First-principles data

[r²SCAN+rVV10] GeSi3C4 (Pmm2, orthorhombic): distance from carbon to the furthest atom in its first coordination sphere = 1.690 Å
[LDA] Nb3TaC2N2 (Cm, monoclinic), uniaxially strained by +1% along [010]: distance from carbon to the furthest atom in its first coordination sphere = 2.158 Å, mean lateral strain ε_lat = -0.403 %
[rev-vdW-DF2] PbSi3C (C2/m, monoclinic), P = 4 GPa: distance from carbon to the furthest atom in its first coordination sphere = 1.552 Å, (V − V_0)/V_0 = -6.111 %
[PBE] LiC (Immm, orthorhombic), under biaxial strain of -2% in the (001) plane: distance from carbon to the furthest atom in its first coordination sphere = 1.255 Å, strain perpendicular to the (001) plane = 0.700 %
[r²SCAN] ThCN (C2/m, monoclinic), under biaxial strain of -2% in the (100) plane: distance from carbon to the furthest atom in its first coordination sphere = 1.251 Å, strain perpendicular to the (100) plane = 1.572 %
[PBE] SnSi5C6 (Cm, monoclinic), under biaxial strain of -2% in the (001) plane: distance from carbon to the furthest atom in its first coordination sphere = 2.121 Å, strain perpendicular to the (001) plane = 0.497 %
[r²SCAN] Sn2C3Si3 (Cm, monoclinic), uniaxially strained by +0.75% along [001]: distance from carbon to the furthest atom in its first coordination sphere = 2.248 Å, mean lateral strain ε_lat = -0.192 %
[PBE] Ti2NbTa3C6 (C2, monoclinic), P = 5 GPa: distance from carbon to the furthest atom in its first coordination sphere = 2.241 Å, (V − V_0)/V_0 = -1.621 %
[PBEsol] V2Nb5C3N4 (Imm2, orthorhombic): distance from carbon to the furthest atom in its first coordination sphere = 2.199 Å
[rev-vdW-DF2] SiCN2H5BrCl2 (Pmm2, orthorhombic), P = 2 GPa: distance from carbon to the furthest atom in its first coordination sphere = 1.090 Å, (V − V_0)/V_0 = -7.732 %
[PBE] Si5C3Ge2 (Imm2, orthorhombic): distance from carbon to the furthest atom in its first coordination sphere = 1.929 Å
[PBEsol] VTa3C4 (P21/m, monoclinic), under biaxial strain of +2% in the (001) plane: distance from carbon to the furthest atom in its first coordination sphere = 2.268 Å, strain perpendicular to the (001) plane = -1.360 %
[r²SCAN] Nb6SiC2N3 (Amm2, orthorhombic), uniaxially strained by +1.6% along [001]: distance from carbon to the furthest atom in its first coordination sphere = 2.288 Å, mean lateral strain ε_lat = -0.365 %
[LDA] Ge3Si2C (Imm2, orthorhombic), uniaxially strained by +1.5% along [001]: distance from carbon to the furthest atom in its first coordination sphere = 1.878 Å, mean lateral strain ε_lat = -0.434 %
[PBEsol] Nb3CN2 (C2/m, monoclinic), under biaxial strain of -1.5% in the (001) plane: distance from carbon to the furthest atom in its first coordination sphere = 2.188 Å, strain perpendicular to the (001) plane = 1.269 %
[r²SCAN] NbTi2CN2 (Amm2, orthorhombic), under biaxial strain of +0.5% in the (100) plane: distance from carbon to the furthest atom in its first coordination sphere = 2.190 Å, strain perpendicular to the (100) plane = -0.178 %